According to PBEsol+DMFT, vanadium(II) selenide (P6₃/mmc) (-2.4% equibiaxial strain in (0001), other strain components zero) (remark: not the ground state) has a maximum dynamically screened moment of a d shell in the paramagnetic state of 2.913 Bohr magnetons and a largest instantaneous d-electron local moment of 3.077 Bohr magnetons.
At the PBEsol+DMFT level, Mo₃PtGeSi₃ (P4mm) shows a maximum dynamically screened moment of a d shell in the paramagnetic state of 0.193 Bohr magnetons, a largest instantaneous d-electron local moment of 1.764 Bohr magnetons and a ratio of the quasiparticle effective mass to the band mass of 1.107.
At the PBEsol+DMFT level, Sr2PtNi3 (R-3m) shows a maximum dynamically screened moment of a d shell in the paramagnetic state of 0.139 Bohr magnetons, a largest instantaneous d-electron local moment of 0.950 Bohr magnetons and a ratio of the quasiparticle effective mass to the band mass of 1.552.
According to PBEsol+DMFT, Nb₂TaRh (P4/mmm) has a maximum dynamically screened moment of a d shell in the paramagnetic state of 0.054 Bohr magnetons, a largest instantaneous d-electron local moment of 1.737 Bohr magnetons and a ratio of the quasiparticle effective mass to the band mass of 1.098.
At the PBEsol+DMFT level, D019 Ni₃Sn shows a maximum dynamically screened moment of a d shell in the paramagnetic state of 0.086 Bohr magnetons, a largest instantaneous d-electron local moment of 0.984 Bohr magnetons and a ratio of the quasiparticle effective mass to the band mass of 1.507.
According to PBEsol+DMFT, ZrRuIrAl (F4̄3m) has a maximum dynamically screened moment of a d shell in the paramagnetic state of 0.000 Bohr magnetons and a largest instantaneous d-electron local moment of 1.415 Bohr magnetons.
At the PBEsol+DMFT level, cubic trivanadium silicide shows a maximum dynamically screened moment of a d shell in the paramagnetic state of 0.275 Bohr magnetons, a largest instantaneous d-electron local moment of 1.865 Bohr magnetons and a ratio of the quasiparticle effective mass to the band mass of 1.291.
At the PBEsol+DMFT level, barium nickel trioxide (P6₃mc) (+0.8% strain applied along the [11̄00] axis) shows a maximum dynamically screened moment of a d shell in the paramagnetic state of 0.046 Bohr magnetons and a largest instantaneous d-electron local moment of 1.181 Bohr magnetons.
At the PBEsol+DMFT level, V₃HfCN₃ (I4mm) (constrained to the Ti₃HfCN₃ lattice) shows a maximum dynamically screened moment of a d shell in the paramagnetic state of 0.825 Bohr magnetons, a largest instantaneous d-electron local moment of 1.903 Bohr magnetons and a ratio of the quasiparticle effective mass to the band mass of 2.164.
According to PBEsol+DMFT, CuAl2-type Ta₂Ni has a maximum dynamically screened moment of a d shell in the paramagnetic state of 0.015 Bohr magnetons, a largest instantaneous d-electron local moment of 1.083 Bohr magnetons and a ratio of the quasiparticle effective mass to the band mass of 1.052.
According to PBEsol+DMFT, calcium iron arsenide (P3̄m1) (remark: not the ground state) has a maximum dynamically screened moment of a d shell in the paramagnetic state of 2.259 Bohr magnetons and a largest instantaneous d-electron local moment of 2.591 Bohr magnetons.
At the PBEsol+DMFT level, SrNi₂Si₂N (I4/mmm) (+3% strain along [100], no Poisson relaxation) shows a maximum dynamically screened moment of a d shell in the paramagnetic state of 0.060 Bohr magnetons, a largest instantaneous d-electron local moment of 0.977 Bohr magnetons and a ratio of the quasiparticle effective mass to the band mass of 1.176.
At the PBEsol+DMFT level, WCrSi₂C₄ (P3m1) shows a maximum dynamically screened moment of a d shell in the paramagnetic state of 1.192 Bohr magnetons, a largest instantaneous d-electron local moment of 2.224 Bohr magnetons and a ratio of the quasiparticle effective mass to the band mass of 1.982.
According to PBEsol+DMFT, MgMnC₂O₆ (R3̄) ((101̄0)-plane biaxial strain: -1%) has a maximum dynamically screened moment of a d shell in the paramagnetic state of 4.869 Bohr magnetons and a largest instantaneous d-electron local moment of 4.882 Bohr magnetons.
According to PBEsol+DMFT, NbWAl (Imma) has a maximum dynamically screened moment of a d shell in the paramagnetic state of 0.134 Bohr magnetons, a largest instantaneous d-electron local moment of 1.744 Bohr magnetons and a ratio of the quasiparticle effective mass to the band mass of 1.071.
At the PBEsol+DMFT level, V₃S₅Se (P3m1) (constrained to the Mo₃S₅Se lattice) shows a maximum dynamically screened moment of a d shell in the paramagnetic state of 0.495 Bohr magnetons, a largest instantaneous d-electron local moment of 1.829 Bohr magnetons and a ratio of the quasiparticle effective mass to the band mass of 1.503.
According to PBEsol+DMFT, Nb₂WC₂ (R3m) has a maximum dynamically screened moment of a d shell in the paramagnetic state of 0.051 Bohr magnetons, a largest instantaneous d-electron local moment of 1.678 Bohr magnetons and a ratio of the quasiparticle effective mass to the band mass of 1.042.
According to PBEsol+DMFT, TiCu₂ (Cmcm) has a maximum dynamically screened moment of a d shell in the paramagnetic state of 0.318 Bohr magnetons, a largest instantaneous d-electron local moment of 1.694 Bohr magnetons and a ratio of the quasiparticle effective mass to the band mass of 1.371.
At the PBEsol+DMFT level, CuTi₂Sb₂P (Cm) shows a maximum dynamically screened moment of a d shell in the paramagnetic state of 0.208 Bohr magnetons, a largest instantaneous d-electron local moment of 1.657 Bohr magnetons and a ratio of the quasiparticle effective mass to the band mass of 1.154.
According to PBEsol+DMFT, Mn₂NiPt₉ (P3̄m1) ((0001)-plane biaxial strain: +1.6%) has a maximum dynamically screened moment of a d shell in the paramagnetic state of 3.930 Bohr magnetons and a largest instantaneous d-electron local moment of 4.040 Bohr magnetons.
According to PBEsol+DMFT, CoNiCu (P3m1) has a maximum dynamically screened moment of a d shell in the paramagnetic state of 0.985 Bohr magnetons, a largest instantaneous d-electron local moment of 1.655 Bohr magnetons and a ratio of the quasiparticle effective mass to the band mass of 2.449.
At the PBEsol+DMFT level, L12 TiIr₃ (Pm3̄m) (at 2 GPa) shows a maximum dynamically screened moment of a d shell in the paramagnetic state of 0.000 Bohr magnetons, a largest instantaneous d-electron local moment of 1.566 Bohr magnetons and a ratio of the quasiparticle effective mass to the band mass of 1.014.
According to PBEsol+DMFT, HfTiNbN₃ (I4mm) (at 3 GPa) has a maximum dynamically screened moment of a d shell in the paramagnetic state of 0.096 Bohr magnetons, a largest instantaneous d-electron local moment of 1.601 Bohr magnetons and a ratio of the quasiparticle effective mass to the band mass of 1.139.
According to PBEsol+DMFT, ordered W₁.₅Mo₁.₅Al (R32) has a maximum dynamically screened moment of a d shell in the paramagnetic state of 0.070 Bohr magnetons and a largest instantaneous d-electron local moment of 1.736 Bohr magnetons.
According to PBEsol+DMFT, VMnAs (P4/nmm) has a maximum dynamically screened moment of a d shell in the paramagnetic state of 3.421 Bohr magnetons and a largest instantaneous d-electron local moment of 3.596 Bohr magnetons.
At the PBEsol+DMFT level, wolframite-type ScNbO4 (P2/c) shows a maximum dynamically screened moment of a d shell in the paramagnetic state of 0.014 Bohr magnetons and a largest instantaneous d-electron local moment of 1.352 Bohr magnetons.
According to PBEsol+DMFT, dititanium monoxide (Pnnm) (constrained to the Zr₂O lattice) has a maximum dynamically screened moment of a d shell in the paramagnetic state of 0.151 Bohr magnetons, a largest instantaneous d-electron local moment of 1.625 Bohr magnetons and a ratio of the quasiparticle effective mass to the band mass of 1.337.
According to PBEsol+DMFT, TiTaN (P4/nmm) has a maximum dynamically screened moment of a d shell in the paramagnetic state of 0.079 Bohr magnetons, a largest instantaneous d-electron local moment of 1.458 Bohr magnetons and a ratio of the quasiparticle effective mass to the band mass of 1.065.
According to PBEsol+DMFT, Ni2In3Sn (Fmm2) has a maximum dynamically screened moment of a d shell in the paramagnetic state of 0.044 Bohr magnetons, a largest instantaneous d-electron local moment of 0.961 Bohr magnetons and a ratio of the quasiparticle effective mass to the band mass of 1.158.
At the PBEsol+DMFT level, LaRuGe (P6₃/mmc) shows a maximum dynamically screened moment of a d shell in the paramagnetic state of 0.084 Bohr magnetons, a largest instantaneous d-electron local moment of 1.503 Bohr magnetons and a ratio of the quasiparticle effective mass to the band mass of 1.091.
At the PBEsol+DMFT level, CrTiSi₃C₅ (P3m1) shows a maximum dynamically screened moment of a d shell in the paramagnetic state of 1.809 Bohr magnetons and a largest instantaneous d-electron local moment of 2.428 Bohr magnetons.
According to PBEsol+DMFT, Ti₂PS₂ (C2/m) has a maximum dynamically screened moment of a d shell in the paramagnetic state of 0.089 Bohr magnetons, a largest instantaneous d-electron local moment of 1.532 Bohr magnetons and a ratio of the quasiparticle effective mass to the band mass of 1.129.